Calculated properties

B–N bond breaking in the BN model cluster B(NH₂)(OH)–NHB(NH₂)₂ by HF in water, 3 additional explicit water molecules, 1 M etchant, associative mechanism / LC-ωPBE-D3(BJ)/SMD//B3LYP-D4 (remark: this method missed its lab check) / product-complex free energy at 25 °C, referenced to the free reactants: -56.2 kJ/mol
the aqueous cleavage of the Si-O bond of SiF3-OSiH3 (a cluster model of SiO2) by F⁻, 4 further explicit waters, etchant at 1 mol/L, associative path / ωB97M-V/C-PCM//B3LYP-D4 (remark: this method missed its lab check) / product-complex free energy at 25 °C, referenced to the free reactants: -29.6 kJ/mol
cleavage of the Si–O bond in the cluster model Si(NH₂)(OH)₂–OSiH₃ of silicon oxynitride by HF₂⁻ and NH₄⁺ in water, associative mechanism, 3 additional explicit waters, preformed etchant complex at 1 mol/L / r²SCAN-D4/SMD//B3LYP-D4 (remark: this method missed its lab check) / product-complex free energy at 25 °C, referenced to the free reactants: -28.6 kJ/mol
hydrolysis of the B-O bond in B(OH)₂-OSi(OH)₃ (a borosilicate glass cluster model) by water in aqueous solution, associative mechanism, in pure water, 6 extra water molecules treated explicitly / PBE0-D3(BJ)/SMD//B3LYP-D4 (remark: this method missed its lab check) / product-complex free energy at 25 °C, referenced to the free reactants: -0.2 kJ/mol